First-principles data

* PtSe2 (R-3m, no. 166), free-standing 2D crystal, 2-layer slab: r2SCAN+rVV10 average nearest-neighbor distance 2.507 Å, z_max − z_min of the atomic positions 8.444 Å, average interlayer distance d 5.793 Å
* ThPb3, (111) film, about 11 Å thick, with Sn for the outermost Pb: DFT-PBEsol average nearest-neighbor distance 3.249 Å, z_max − z_min of the atomic positions 8.425 Å, dNN between a substituted site and the rest of the film 3.416 Å
* ScIrCoIn(110) surface (F-43m, no. 216), 4.4 Å thick film: DFT-r2SCAN average nearest-neighbor distance 2.555 Å, slab thickness d between the centres of the outermost atoms 2.833 Å, minimum interatomic distance 2.499 Å
* SnPtO4 (C2/m), sheet, 3 layers: HSE06+D3 average nearest-neighbor distance 2.026 Å, z_max − z_min of the atomic positions 10.66 Å, average interlayer distance d 4.366 Å
* HfTaSe2Te2 (Cm, no. 8), free-standing 2D crystal, 2-layer slab: r2SCAN+D3(BJ) average nearest-neighbor distance 2.681 Å, z_max − z_min of the atomic positions 9.959 Å, average interlayer distance d 6.553 Å
* Sr2Sn3O8 (C2/m), (110) surface, 5.6 Å film: DFT-HSE06 average nearest-neighbor distance 2.068 Å, slab thickness d between the centres of the outermost atoms 4.063 Å, minimum interatomic distance 1.912 Å
* Ni2AuCu (I-4m2), (100) surface, 5.5 Å film: DFT-PBEsol average nearest-neighbor distance 2.529 Å, slab thickness d between the centres of the outermost atoms 3.818 Å, minimum interatomic distance 2.504 Å
* SnGeSSe(100) surface (Pmmn, no. 59), 9.9 Å thick film: DFT-PBEsol average nearest-neighbor distance 2.625 Å, slab thickness d between the centres of the outermost atoms 7.963 Å, minimum interatomic distance 2.481 Å
* Sr2GdO4(010) surface (Pbam, no. 55), 10.0 Å thick film: DFT-PBEsol average nearest-neighbor distance 2.275 Å, slab thickness d between the centres of the outermost atoms 8.725 Å, minimum interatomic distance 2.154 Å
* Ti4Nb3Pt2, (10-10) film, about 8 Å thick (on the ordered crystal's own axes), with Au for the outermost Pt: DFT-PBEsol average nearest-neighbor distance 2.647 Å, z_max − z_min of the atomic positions 6.255 Å, dNN between a substituted site and the rest of the film 2.656 Å
* Ba2NF (R-3m), (10-10) surface, 5.7 Å film: DFT-r2SCAN average nearest-neighbor distance 2.528 Å, slab thickness d between the centres of the outermost atoms 4.767 Å, minimum interatomic distance 2.316 Å
* TiV2Si6(001) surface (C222, no. 21), 6.4 Å thick film: DFT-r2SCAN average nearest-neighbor distance 2.505 Å, slab thickness d between the centres of the outermost atoms 4.359 Å, minimum interatomic distance 2.472 Å
* half-Heusler HfRhAs(110) surface, 12.7 Å thick film: DFT-r2SCAN average nearest-neighbor distance 2.564 Å, slab thickness d between the centres of the outermost atoms 10.80 Å, minimum interatomic distance 2.501 Å
* Mg3ZnAl3(10-10) surface (P63/m, no. 176), 13.7 Å thick film: DFT-r2SCAN average nearest-neighbor distance 2.838 Å, slab thickness d between the centres of the outermost atoms 12.67 Å, minimum interatomic distance 2.773 Å
* Co3Ga(100) surface (I4/mmm, no. 139), 7.2 Å thick film: DFT-r2SCAN average nearest-neighbor distance 2.498 Å, slab thickness d between the centres of the outermost atoms 5.573 Å, minimum interatomic distance 2.492 Å
* ErTl (Pm-3m), (110) surface, 10.6 Å film: DFT-PBEsol average nearest-neighbor distance 3.245 Å, slab thickness d between the centres of the outermost atoms 8.096 Å, minimum interatomic distance 3.231 Å
* CoPt2Ni4, slab model of the (100) surface, approximately 8 Å thick, indexed in the ordered unit cell, with Fe on the outermost Pt sites: DFT-PBEsol average nearest-neighbor distance 2.403 Å, z_max − z_min of the atomic positions 7.320 Å, dNN between a substituted site and the rest of the film 2.304 Å
* RuFeIr4(110) surface (Pmmm, no. 47), 6.5 Å thick film: DFT-PBEsol average nearest-neighbor distance 2.607 Å, slab thickness d between the centres of the outermost atoms 4.258 Å, minimum interatomic distance 2.561 Å
* Sc3RhGa2(110) surface (P4/mmm, no. 123), 7.0 Å thick film: DFT-r2SCAN average nearest-neighbor distance 2.801 Å, slab thickness d between the centres of the outermost atoms 4.930 Å, minimum interatomic distance 2.611 Å
* Sr6SeTe5 (C2/m), (010) surface, 13.9 Å film: DFT-HSE06 average nearest-neighbor distance 3.213 Å, slab thickness d between the centres of the outermost atoms 11.87 Å, minimum interatomic distance 3.054 Å
* SrIn2N2(11-20) surface (P63/mmc, no. 194), 7.0 Å thick film: DFT-r2SCAN average nearest-neighbor distance 2.206 Å, slab thickness d between the centres of the outermost atoms 5.636 Å, minimum interatomic distance 2.086 Å
* CoNi2Zn(10-10) surface (R-3m, no. 166), 3.6 Å thick film: DFT-r2SCAN average nearest-neighbor distance 2.393 Å, slab thickness d between the centres of the outermost atoms 3.524 Å, minimum interatomic distance 2.356 Å
* SnSe3(100) surface (P21/m, no. 11), 11.2 Å thick film: DFT-PBEsol average nearest-neighbor distance 2.487 Å, slab thickness d between the centres of the outermost atoms 8.913 Å, minimum interatomic distance 2.207 Å
* TiCoAl(100) surface (I4mm, no. 107), 8.5 Å thick film: DFT-r2SCAN average nearest-neighbor distance 2.386 Å, slab thickness d between the centres of the outermost atoms 7.012 Å, minimum interatomic distance 2.256 Å